First-principles data

Calculations on interstitial Mg at the Lomer edge dislocation in Si (Fd-3m) (Burgers vector 1/2⟨110⟩, line along ⟨110⟩, glide plane (001), core structure: 5/7 ring, one defect per 15.4 Å of line) with r2SCAN meta-GGA (remark: this method missed its lab check; the crystal between the cell's cores is strongly sheared) yield a binding energy to the dislocation (positive = attractive) for a mid-gap Fermi level, charge state +1 at the core and +2 in the bulk of 1.07 eV, a defect–dislocation binding energy for q = +2, positive for attraction of 0.84 eV and a defect–dislocation binding energy for q = +1, positive for attraction of 1.27 eV.

Calculations on an H atom (neighbours Zn at 2.08 Å (which has 3 O); nearest O at 2.37 and 2.62 Å; H at 0.764 Å) at an O vacancy holding two H (charge +1; as H2; the missing O was bonded to 2 Ga and 2 Zn; nearest metals Ga at 1.9 Å, Zn at 2.4 Å, Zn at 3.0 Å, Zn at 3.0 Å and Ga at 3.1 Å) in amorphous Ga-Zn oxide (Ga:Zn = 1:1) with HSE06 on r2SCAN geometries (remark: not checked against measurements; a learned potential made the glass; this form is never the stable one in HSE06) yield a ¹H a_iso of 52.1 MHz, a ¹H hyperfine coupling tensor principal component (smallest in magnitude) of 50.3 MHz, a principal value of A(¹H) with the second-largest magnitude of 50.9 MHz and a ¹H hyperfine coupling tensor principal component (largest in magnitude) of 55.2 MHz.

Calculations on phosphorus replacing gallium (P_{Ga}) in corundum-type Ga2O3 (net charge +2 e) with r2SCAN meta-GGA yield a distance of the phosphorus atom from its nominal lattice position of 0.16 Å.

Calculations on an isolated neutral Mg–Mn atom pair (pair potential normalized to the Coulomb repulsion of the bare nuclei, lowest electronic state obtained) with scalar-relativistic r2SCAN (remark: not checked against measurements) yield a screening function χ at an internuclear separation of 2.8 Å of -8.49e-06 and a screening function χ at an internuclear separation of 3 Å of -9.14e-05.

With transition-state theory on optB88-vdW//r2SCAN+rVV10, we obtain for tricarbonyl(trimethylenemethane)ruthenium adsorbed on a full inhibitor layer of (dimethylamino)trimethylsilane (bound by SiMe3(NMe2) + H* → SiC3H9* + C2H7N; 2.7 per nm²) on amorphous WO3 with 4.1 OH/nm² (model of the native oxide on W) (in-plane cell area 1.46 nm², pressure of the gas 10 Pa) (remark: not checked against measurements; one patch of a glass that a learned potential made; with estimated vibrations) a common logarithm of the fraction of sites occupied by the intact molecule at equilibrium at 250 °C, disregarding reactions of -8.5.

Calculations on bare, step-free C11b MoSi2(112) surface with Si as the terminating layer (termination whose next layer down is (Si) at a depth of 0.67 Å, minimal surface unit cell) with r2SCAN + Boltzmann transport (remark: this method missed its lab check on pure metals) yield a non-specularity 1 − p of electron scattering (0 if specular) of 0.754, a current-direction-averaged slope of film resistivity versus inverse thickness per surface, thick-film limit of 92.57 μΩ cm nm, a Δρ·d per surface, thick-film limit, I ∥ [11-1] of 165.64 μΩ cm nm, a Δρ·d per surface, thick-film limit, I ∥ [1-10] of 21.57 μΩ cm nm, a surface diffuseness 1 − p of the unrelaxed structure (0 = fully specular) of 0.756 and a (ρ − ρ_bulk)·d per surface of a thick film in the fully diffuse limit of 122.77 μΩ cm nm.

With HSE06 hybrid DFT, we obtain for Mg on Y's site in YAG (Y3Al5O12) (Ia-3d) (remark: a charge may not be stable; the carriers may be the host's own; the host's gap may be too narrow; not checked against measurements) a (3+/+) CTL above the VBM of 0.01 eV, a (3+/+) CTL below the CBM of 6.28 eV, a (+/0) CTL above the VBM of 0.95 eV and a (+/0) CTL below the CBM of 5.35 eV.

Calculations on atomic N adsorbed on chlorinated monoclinic HfO2(-111), with 2.3 terminal Cl and 6.9 bridging Cl per nm² (0.76/nm² coverage) with r2SCAN+rVV10 (remark: not checked against measurements; at best metastable, as a reacted form is lower in r2SCAN+rVV10) yield a binding energy to the surface (negative if bound) of -0.84 eV and an adsorption energy using one-half the total energy of free N2 as the zero of 3.96 eV.

Calculations on a surface Ru atom (bonded to 2 H and 9 Ru; level with the adsorbate-free surface's top heavy atom; one of 3 alike) beside reacted Ta(NMe2)5 (turned into C10H31N5Ta (with H from the slab, with no bond to the surface)) on H/Ru(0001) (1 ML, fcc hollow) (adsorption density 0.99 nm⁻²) with RPBE ΔSCF on r2SCAN+rVV10 geometries (remark: its lab check passed, but had no case like this; other products may be lower) yield a Ru 3d5/2 core-level binding energy relative to E_F (calibrated against one experimental peak) of 279.73 eV and a ruthenium 3d5/2 core-electron binding energy shift (ΔCEBE) from the same level in the substrate of -0.27 eV.

Calculations on the reaction Co(cyclo[CCHCHCHCH])(Cp)* → Co(Cp)* + cyclo[CCHCHCHCH]* on Al/Co-terminated CoAl(110) with RPBE//rev-vdW-DF2 (remark: this method puts whole depositions too far uphill; may include the slab's own magnetism) yield a Δ_rE for separately adsorbed species of 0.37 eV.

With LAK on r2SCAN geometries, we obtain for an In atom (neighbours O at 2.05, 2.10, 2.17, 2.18 and 2.20 Å; nearest metal Zn at 3.00 Å; 3.73 Å from the defect) at interstitial H (charge +1; as a hydroxyl; nearest metals Zn at 2.3 Å, Zn at 2.3 Å, Zn at 2.7 Å, Zn at 2.7 Å and Ga at 2.8 Å) in non-crystalline In–Ga–Zn oxide with [In]:[Ga]:[Zn] = 2:1:3 (remark: such values missed their lab check, which had only other elements; a learned potential made the glass) a nuclear quadrupole interaction constant C_Q(¹¹⁵In) of 33 MHz and a quadrupolar asymmetry of 0.79.

With RPBE//rev-vdW-DF2, we obtain for the ALD surface step ScCl* + H* → Sc* + HCl* on the Al/Sc-terminated Al3Sc(111) slab (remark: no saddle, and the path may rise further; the top lies below the separated reactants or products) an activation energy along the proposed path, from separately adsorbed reactants of 2.59 eV.